DFT results

ZrWSe3Te (P3m1); LDA; DOS near EF (about ±0.2 eV) 0.522 states/eV per atom
AgReS4 (I4_1/amd); HSE06@PBE; theoretical electronic band gap 2.02 eV
HfZr2CN2 (C2/m); PBEsol; E_form -1.67 eV/atom
SiS2-type beryllium chloride; PBE+D3; minimum optical phonon frequency ω_min at the Γ point (imaginary modes negative) 61.23 cm⁻¹; average ε∞ 2.575
Na3Bi2 (C2/c), uniaxial strain ε = -2.4% along [100]; SevenNet-l3i5 (machine-learned potential); atomic volume 31.5 Å^3/atom
NbW3S4Se4 (Pm); GFN1-xTB (tight binding) (remark: without LO-TO splitting); top zone-centre optical mode 399 cm⁻¹
Ti2MoAl (Fm-3m); SCAN; DOS near EF (about ±0.2 eV) 0.637 states/eV per atom; Fermi velocity averaged over the Fermi surface 3.278 10⁵ m/s
NbWMo2Se8 (Pmm2), (010) biaxial strain, ε∥ = +1.6%, ε⊥ = 0; GFN1-xTB (tight binding); DOS near EF (about ±0.4 eV) 0.312 states/eV per atom; strain energy 4.788 meV per atom; ⟨σ∥⟩ (tension positive) 2.399 GPa